Computed values

- Co3Pt2Si5 (space group P4/mmm): PBEsol energy of formation -0.40 eV per atom
- monoclinic ordered Mg0.25Cd0.75Te (space group Pc): PET-OMat-S (machine-learned potential) energy relative to the I-42m order 0.316 meV/atom